- non-crystalline In–Ga–Zn oxide with [In]:[Ga]:[Zn] = 1:4:1, O atom (bonded to 2 Ga and 1 Zn at 1.81 to 1.94 Å) (the higher in coupling of 2 such), quenched sample no. 4, free of defects: HSE06 on r2SCAN geometries (remark: such values missed their lab check; a learned potential made the glass) ¹⁷O quadrupolar coupling constant C_Q 5.65 MHz
- In2O3 in the amorphous state, O atom (bonded to 4 In; 3.06 Å from the defect) at interstitial H (charge +1; as a hydroxyl; nearest metals In at 2.6 Å, In at 2.7 Å, In at 2.7 Å, In at 2.9 Å and In at 2.9 Å): HSE06 on r2SCAN geometries (remark: such values missed their lab check; a learned potential made the glass) ¹⁷O quadrupolar coupling constant C_Q -3.03 MHz
- non-crystalline In–Ga–Zn oxide with [In]:[Ga]:[Zn] = 1:3:6, O atom (bonded to 1 In and 2 Zn; 2.92 Å from the defect) at interstitial H (charge -1; as H on metal; nearest metals Zn at 1.6 Å, Zn at 1.7 Å, Zn at 2.9 Å, Zn at 3.1 Å and Zn at 3.2 Å): r2SCAN meta-GGA (remark: such values missed their lab check; a learned potential made the glass; usually not the lowest form at this charge; includes a lasting rearrangement of the glass) ¹⁷O quadrupolar coupling constant C_Q 4.48 MHz, asymmetry ηQ of the quadrupole coupling tensor 0.15
- amorphous indium-zinc oxide (5:1 In:Zn), O atom (bonded to 4 In; 3.48 Å from the defect) at interstitial H (charge -1; as a hydroxyl; nearest metals Zn at 2.5 Å, In at 2.7 Å, In at 2.9 Å, In at 2.9 Å and In at 3.1 Å): r2SCAN meta-GGA (remark: such values missed their lab check; a learned potential made the glass; it may ionize in a larger cell; metals trap two of the electrons, and in HSE06 such forms are almost never as stable as charge +1; includes a lasting rearrangement of the glass) ¹⁷O quadrupolar coupling constant C_Q -2.34 MHz, asymmetry ηQ of the quadrupole coupling tensor 0.72
- amorphous indium-gallium oxide (1:5 In:Ga), O atom (bonded to 3 Ga; 3.72 Å from the defect) at interstitial H (charge -1; as H on metal; nearest metals Ga at 1.6 Å, Ga at 1.9 Å, Ga at 2.6 Å, Ga at 2.9 Å and Ga at 3.0 Å): LAK on r2SCAN geometries (remark: such values missed their lab check; a learned potential made the glass; usually not the lowest form at this charge) ¹⁷O quadrupolar coupling constant C_Q 4.67 MHz
- amorphous Ga-Zn oxide (Ga:Zn = 1:5), O atom (bonded to 1 Ga and 3 Zn at 1.87 to 2.15 Å), defect-free, quenched sample 5: HSE06 on r2SCAN geometries (remark: such values missed their lab check; a learned potential made the glass) ¹⁷O quadrupolar coupling constant C_Q 3.14 MHz
- non-crystalline In–Ga–Zn oxide with [In]:[Ga]:[Zn] = 1:2:1, O atom (bonded to 2 In and 1 Ga; 3.41 Å from the defect) at an O vacancy holding two H (charge +2; as one H on metal and a hydroxyl; the missing O was bonded to 2 In, 1 Ga and 1 Zn; nearest metals Zn at 2.0 Å, In at 2.2 Å, In at 2.3 Å, Ga at 2.5 Å and In at 3.4 Å): LAK on r2SCAN geometries (remark: such values missed their lab check; a learned potential made the glass) ¹⁷O quadrupolar coupling constant C_Q 4.47 MHz
- amorphous Ga-Zn oxide (Ga:Zn = 5:1), O atom (bonded to 3 Ga; 3.79 Å from the defect) at interstitial H (charge -1; as a hydroxyl; nearest metals Ga at 2.3 Å, Zn at 2.4 Å, Ga at 2.6 Å, Ga at 3.1 Å and Zn at 3.2 Å): LAK on r2SCAN geometries (remark: such values missed their lab check; a learned potential made the glass; metals trap two of the electrons) ¹⁷O quadrupolar coupling constant C_Q 6.23 MHz
- amorphous In-Zn oxide (In:Zn = 1:3), O atom (bonded to 3 In and 1 Zn; to 2 In and 2 Zn without the defect; 3.14 Å from the defect) at an O vacancy (charge 0; the missing O was bonded to 3 In and 1 Zn; nearest metals In at 1.8 Å, In at 2.0 Å, Zn at 2.5 Å, In at 2.7 Å and In at 3.5 Å): LAK on r2SCAN geometries (remark: such values missed their lab check; a learned potential made the glass; it may ionize in a larger cell) ¹⁷O quadrupolar coupling constant C_Q 2.12 MHz
- non-crystalline In–Ga–Zn oxide with [In]:[Ga]:[Zn] = 4:2:3, O atom (bonded to 2 In and 2 Zn; 3.57 Å from the defect) at an O vacancy with one H 3.4 Å away (charge -1; as H on metal; the missing O was bonded to 1 In, 1 Ga and 2 Zn; the metals nearest to the vacant site are In at 1.4 Å, In at 2.1 Å, In at 2.1 Å, Zn at 3.0 Å and Ga at 3.4 Å): r2SCAN meta-GGA (remark: such values missed their lab check; a learned potential made the glass; metals trap two of the electrons, and in HSE06 such forms are almost never as stable as charge +1) ¹⁷O quadrupolar coupling constant C_Q -3.19 MHz, asymmetry ηQ of the quadrupole coupling tensor 0.66
- non-crystalline In–Ga–Zn oxide with [In]:[Ga]:[Zn] = 3:2:1, O atom (bonded to 3 In and 1 Ga; 3.31 Å from the defect) at an O vacancy (charge +2; the missing O was bonded to 1 Ga and 3 Zn; nearest metals Zn at 2.4 Å, Zn at 2.5 Å, Zn at 2.6 Å, Ga at 2.7 Å and In at 3.1 Å): HSE06 on r2SCAN geometries (remark: such values missed their lab check; a learned potential made the glass) ¹⁷O quadrupolar coupling constant C_Q 3.84 MHz
- amorphous indium-gallium oxide (3:1 In:Ga), O atom (bonded to 3 In at 2.04 to 2.21 Å), quenched sample no. 8, free of defects: r2SCAN meta-GGA (remark: such values missed their lab check; a learned potential made the glass) ¹⁷O quadrupolar coupling constant C_Q 5.12 MHz, asymmetry ηQ of the quadrupole coupling tensor 0.49